DFT results

| Crystal | Symmetry | Case | Theory | Volume per atom [Å³ per atom] |
|---|---|---|---|---|
| ordered Sn0.25Si0.25Ge0.5 | P3m1, No. 156 | - | HSE06 | 24.9 |
| YPd2Cd | P6_3/mmc, No. 194 | under 9 GPa | CHGNet 0.3.0 (machine-learned potential) | 19.0 |